Simulation summary

Ca2MgIn6 in P-3m1; PET-OMat-S (machine-learned potential); mean atomic volume: 27.3 Å³/atom
Na3Sr3Sb2Bi in P-62m; DFT (PBEsol); mean atomic volume: 31.5 Å³/atom
VAu in P21/m; DFT (PBEsol); mean atomic volume: 15.1 Å³/atom
Ta3CSe3 in R-3; r2SCAN+D3(BJ); mean atomic volume: 18.3 Å³/atom